Al2AgS3I (No. 8) by PET-MAD-S 1.6 (machine-learned potential) -> B0 40 GPa
NbWTa4 (No. 123) by PET-MAD-S 1.6 (machine-learned potential) -> B0 143 GPa
Pd4Ti (No. 87) by DFT-PBEsol -> B0 201 GPa
Ga2Sc2InYN6 (No. 8) by DFT-PBEsol -> B0 133 GPa
Tl3Y2LaSe6 (No. 12) by SevenNet-l3i5 (machine-learned potential) -> B0 38 GPa
MgBeGe2P4 (I-4) by PET-OMAD-S (machine-learned potential) -> B0 77 GPa
CuZn2Au6 (No. 2) by DFT-r2SCAN -> B0 142 GPa
InZn2AgSe4 (No. 121) by DFT-PBEsol -> B0 59 GPa
SnK4GeSe2Te2 (No. 6) by DFT-PBEsol -> B0 16 GPa
Sr3Be3SbAs2H3 (R3) by PET-OMAD-S (machine-learned potential) -> B0 56 GPa
PtSc3Y3Si2 (No. 189) by DFT-PBEsol -> B0 85 GPa
Mg3Pd4Al2 (P-3m1) by PET-MAD-S 1.6 (machine-learned potential) -> B0 107 GPa
Ag3AsS4 (I-42m) by SevenNet-0 (machine-learned potential) -> B0 48 GPa
Ga5NP3As (No. 160) by MACE-MPA-0 (machine-learned potential) -> B0 79 GPa
CoBiS (Pmn21) by DFT-HSE06 -> B0 105 GPa
InAlK2O4 (No. 10) by MACE-MPA-0+D3(BJ) (machine-learned potential) -> B0 109 GPa
YScSb2O8 (I-4m2) by HISS -> B0 149 GPa
GaMgTlI2Br4 (No. 5) by PET-OMAD-S+D3(BJ) (machine-learned potential) -> B0 23 GPa
AuRbCsCl (No. 216) by DFT-PBEsol -> B0 16 GPa
CdCu2SiS4 (No. 121) by DFT-PBEsol -> B0 85 GPa
BAl4As4Sb (No. 44) by PET-MAD-S 1.6+D3(BJ) (machine-learned potential) -> B0 74 GPa
Hg3Cd3Se2Te2S2 (No. 8) by DFT-PBEsol -> B0 49 GPa
SnIrCoSc3 (No. 139) by DFT-r2SCAN (remark: doubtful: it relaxed to a cell whose proportions differ from the given one's by over 8%) -> B0 107 GPa
Ti3NbC2 (No. 6) by PET-OMat-S (machine-learned potential) -> B0 154 GPa
GaVTa (No. 74) by DFT-PBEsol -> B0 195 GPa
AuIr5Cr2 (No. 139) by DFT-PBEsol -> B0 309 GPa
PtPdSr2 (No. 160) by HSE12 -> B0 25 GPa
Ca2MgNBi (No. 123) by DFT (LDA) -> B0 70 GPa
Ni4ZrHf (No. 216) by MACE-MPA-0 (machine-learned potential) -> B0 162 GPa
AlLaSe2 (No. 31) by PET-OMat-S (machine-learned potential) -> B0 53 GPa
Sr2Ge (No. 225) by AM05 -> B0 29 GPa
In2AgTi2Zr (No. 139) by DFT-PBEsol -> B0 112 GPa